Q: What does r²SCAN give for SnFe5 in Cmmm, #65 (remark: doubtful: it includes the strain energy of another functional's geometry)?
A: The E_f is 0.13 eV/atom.

Task: estimate the GW (G0W0 from HSE06) result for CuLiRbAs in P21/m, #11.
Answer: computed E_g^dir 1.667 eV

Task: estimate the HSE06 result for Al5PdY in P4/mmm, #123 (ε_[100] = +0.5%, uniaxial).
Answer: electronic density of states near the Fermi level (within about 0.2 eV) 0.270 states/eV per atom, energy relative to the unstrained structure 0.303 meV atom⁻¹ and σ (uniaxial, tension positive) 0.954 GPa

Q: What does AM05 give for Nb3TiSi2Sn2 in P-3m1, #164 (P-3m1 ordering, 5% unlike pairs) (remark: doubtful: it includes the strain energy of another functional's geometry)?
A: The energy relative to the P3m1 ordering is 3.035 meV atom⁻¹.

Q: What does HSE06 give for Fe3RhTa4 in P4/mmm, #123 (+1.5% shear deformation between [100] and [001]) (remark: doubtful)?
A: The energy relative to the unstrained structure is -3.332 meV atom⁻¹ and the shearing stress is -0.996 GPa.

Task: estimate the rMS-RPBEl result for Ga4AlNP4 in R3m, #160 ((0001) in-plane biaxial strain of -4.5%).
Answer: average volume per atom 17.3 A^3/atom

Q: What does EAM (force field) give for FeCo4Ni2Pd in Pm?
A: The average volume per atom is 11.7 A^3/atom.

Q: What does HSE06 give for Mg8SeTe7 in Fmm2, #42 ((100) in-plane biaxial strain of +0.75%)?
A: The average volume per atom is 32.9 A^3/atom.

Task: estimate the r²SCAN result for ScB2 in C2/m, #12 (at the lattice parameters of ScC2).
Answer: electronic density of states near the Fermi level (within about 0.2 eV) 0.327 states/eV per atom

Q: What does r²SCAN give for IrFe4Ti in F-43m, #216 (ε_[001] = -2.4%, uniaxial) (remark: doubtful)?
A: The electronic density of states near the Fermi level (within about 0.2 eV) is 0.837 states/eV per atom, the spin polarization around the Fermi energy is -58.51 %, the maximum atom-resolved spin moment is 2.698 Bohr magnetons, the orbital part of the moment on the most strongly magnetic element is 0.082 Bohr magnetons, the energy relative to the unstrained structure is 4.478 meV atom⁻¹ and the σ (uniaxial, tension positive) is -4.794 GPa.

Task: estimate the GGA-PBEsol result for Al5Ir2Ta in I4/mmm, #139.
Answer: E_f -0.58 eV/atom

Task: estimate the r2SCAN+rVV10 result for MgPb2I6 in C2/m.
Answer: ρ 5.510 g/cc, mean NN distance 3.064 Å, a-axis lattice constant 18.89 Å, cell length b 4.390 Å, lattice parameter c 8.884 Å and ∠(a, c) of the conventional cell 100.8 deg

Task: estimate the HSE06 result for Mg2Si2SbPAs2 in C2, #5 (remark: doubtful: it includes the strain energy of another functional's geometry).
Answer: E_f -0.34 eV/atom

Q: What does GGA-PBEsol give for Zn3HgSe4 in P-4m2, #115?
A: The ρ is 6.183 g/cc, the mean NN distance is 2.472 Å, the a-axis lattice constant is 4.060 Å, the lattice parameter c is 11.61 Å and the ⟨d_NN⟩ (Hg site, 4-fold coordination) is 2.638 Å.

Task: estimate the MACE-MPA-0 (machine-learned potential) result for Ni5Pd4PtFe2 in Pm, #6 ((001) in-plane biaxial strain of +2.25%).
Answer: energy relative to the unstrained structure 11.83 meV atom⁻¹ and average in-plane stress (tensile positive) 6.234 GPa

Q: What does GGA-PBEsol give for TiAlLaO5 in C2/c, #15?
A: The E_f is -3.26 eV/atom.